## Nb₅C₂N₃ (space group R-3m)
DFT-PBE results
E_f: -0.85 eV per atom

## ZrNi4Pd (space group F-43m)
DFT (r2SCAN) results
remark: doubtful: it includes the strain energy of another functional's geometry
E_f: -0.43 eV per atom

## LaInPb (space group I41md)
r2SCAN+rVV10 results
E_f: -0.51 eV per atom

## ZnHfO₃ (space group R3c)
RPBE results
remark: doubtful: it includes the strain energy of another functional's geometry
E_f: -2.48 eV per atom